Calculated properties

At the GW (G0W0 from r²SCAN) level, In2TeSe in P-6m2 shows a computed minimum direct band gap of 0.905 eV. At the DFT-PBEsol level, ordered CsCd0.5Zn0.5F3 in No. 123 (P4/mmm ordering, 67% unlike pairs) shows a volume per atom of 16 Å3/atom. According to DFT (r2SCAN), TiNbPd8 in No. 83 (at 4 GPa) has a cell length a of 6.219 Å, a c of 3.824 Å, a crystallographic density Dx of 11.14 g/cm3, an average nearest-neighbour interatomic distance of 2.729 Å, a shortest Ti–X distance (X in the first shell) of 2.722 Å and a longest center-to-vertex distance in the Ti coordination polyhedron of 2.787 Å. At the vdW-DF level, VSn in P6/mmm (-1% biaxial strain in the (10-10) plane) shows a computed energy gap of 0.0 eV. At the PBEsol+SOC level, SrCrO2 in No. 123 (+2% (100) biaxial strain) shows a maximum site-projected spin moment of 3.069 μB and a highest atom-resolved orbital moment mL in absolute value of 0.035 μB. At the hybrid DFT (HSE06) level, ZnSiO3 (zinc metasilicate) in No. 62 shows a computed energy gap of 5.8 eV. At the hybrid DFT (HSE06) level, Ti4CoAl3 in Cm shows an E_f of -0.2 eV/atom. At the HSEsol level, Rb2SBr4 in I4/mmm shows a volume per atom of 37 Å3/atom. According to DFT-PBEsol, W5Mo7 in No. 10 (-1% (001) biaxial strain) has a strain energy per atom of 5.000 meV/atom and an avg. in-plane stress (+ = tension) of -5.104 GPa. At the DFT-PBEsol level, Zr3CrAl2C2 in P3m1 (on the lattice of Ta3CrAl2C2) shows an average DOS within approximately ±0.2 eV of the Fermi level of 0.535 states/eV per atom. At the vdW-DF level, ZrMoSe4 in No. 10 shows an average DOS within approximately ±0.2 eV of the Fermi level of 0.678 states/eV per atom. At the DFT (r2SCAN) level, ScTiPbN in No. 164 (at the lattice parameters of ScTiSnN) shows an average nearest-neighbour interatomic distance of 2.364 Å and a mean distance between the lead site and the 12 closest atoms of 3.130 Å. According to DFT-PBEsol, Ru3Co2 in I4/mmm (-2.4% uniaxial strain along [001]) has an average DOS within approximately ±0.2 eV of the Fermi level of 1.327 states/eV per atom, a spin polarisation near the Fermi level of -7.97 %, a maximum site-projected spin moment of 1.212 μB, a magnetocrystalline anisotropy energy (positive for an easy axis) of -0.062 meV/atom, a magnetocrystalline anisotropy energy density (positive for an easy axis) of -0.822 MJ/m³ and an orbital magnetic moment μL of the most magnetic species of 0.048 μB. According to PET-OMat-S (machine-learned potential), MgMnRu2 in No. 166 has an E_f of 0.1 eV/atom. At the PET-OMat-S (machine-learned potential) level, Ga2Al4N5As in No. 156 shows a wavenumber of the lowest-lying optical phonon at the Brillouin zone centre (negative if imaginary) of 59.85 1/cm. According to DFT (r2SCAN), Al (aluminum) in No. 166 (at 5 GPa) has an average DOS within approximately ±0.2 eV of the Fermi level of 0.364 states/eV per atom, a ⟨vF⟩ of 13.31 10⁵ m/s and a relative enthalpy ΔH vs. the body-centered cubic structure of -94.69 meV/atom.